DFT results

Crystal, Symmetry, Method, Minimum direct band gap (evGW0) [eV]
ZnGa2O4, #148, evGW0 from r2SCAN, 5.25